Calculated properties

Compound & Symmetry & System & Theory & Result \\
\hline
β-AgAlO$_{2}$ & - & +1.5% uniaxial strain along [001] & r²SCAN & energy relative to the unstrained structure 1.037 meV atom⁻¹; axial stress under uniaxial loading (tensile positive) 1.810 GPa \\
ZrSn2S4Se2 & P3m1 & +3% uniaxial strain along [11-20], other dimensions held & optB88-vdW & energy relative to the unstrained structure 7.434 meV atom⁻¹; axial stress under uniaxial loading (tensile positive) 3.102 GPa \\
titanite-type CaGe$_{2}$O$_{5}$ & C2/c & -1% uniaxial strain along [010] & rigid-ion Morse (force field) & energy relative to the unstrained structure 0.834 meV atom⁻¹; axial stress under uniaxial loading (tensile positive) -2.248 GPa \\
layered hexagonal MgMoN$_{2}$ & - & +2% biaxial strain in the (0001) plane & LDA & energy relative to the unstrained structure 16.21 meV atom⁻¹; average in-plane normal stress (+ tensile, − compressive) 13.63 GPa \\
Cd$_{3}$Hg$_{2}$Se$_{5}$ & I$\bar{4}$m2 & +2% uniaxial strain along [100] & GGA-PBEsol & energy relative to the unstrained structure 1.458 meV atom⁻¹; axial stress under uniaxial loading (tensile positive) 0.834 GPa \\
Mg3Pt2Au & P4/mmm & -1.5% biaxial strain in the (110) plane & PET-OMAD-S (machine-learned potential) & energy relative to the unstrained structure 4.180 meV atom⁻¹; average in-plane normal stress (+ tensile, − compressive) -2.889 GPa \\
K$_{2}$Cd$_{2}$OSe$_{2}$ & C2/m & +1.5% biaxial strain in the (010) plane & r²SCAN & energy relative to the unstrained structure 1.948 meV atom⁻¹; average in-plane normal stress (+ tensile, − compressive) 0.807 GPa \\
Mg$_{2}$CdZnO$_{4}$ & I$\bar{4}$2m & +1.6% biaxial strain in the (001) plane & r²SCAN & energy relative to the unstrained structure 1.564 meV atom⁻¹; average in-plane normal stress (+ tensile, − compressive) 1.184 GPa \\